With r2SCAN+rVV10, we obtain for ZnBeSe₂ in I-42d a mass per unit volume of 4.93 g/cm3, an E_hull (compound itself excluded from the hull) of 9 meV per atom and a cohesive energy of 3.62 eV atom⁻¹.

Calculations on Ru2ZrSb in I4/mmm with r²SCAN yield a mass per unit volume of 10.24 g/cm3, an E_hull (compound itself excluded from the hull) of 122 meV per atom, a cohesive energy of 5.70 eV atom⁻¹ and a total density of states (TDOS) at EF of 0.30 per eV per atom.

Calculations on SrThTa₂O₈ in P2 with r²SCAN yield a mass per unit volume of 8.28 g/cm3 and a cohesive energy of 7.34 eV atom⁻¹.

Calculations on HfSi₂ in Fddd with r²SCAN yield a mass per unit volume of 8.12 g/cm3, an E_hull (compound itself excluded from the hull) of 88 meV per atom, a cohesive energy of 5.72 eV atom⁻¹ and a total density of states (TDOS) at EF of 0.29 per eV per atom. In experiments on HfSi2 (Cmcm), the density is 8.03 g/cm³ (theoretical density).